Calculated properties

compound	system	method	remark	distance from the Fe atom to its nearest neighbour, O (charge +6) [Å]	distance from the Fe atom to its nearest neighbour, O (charge +4) [Å]
ceria (ceric oxide)	point defect Fe_{i}	r²SCAN	this charge state isn't settled	1.81	1.85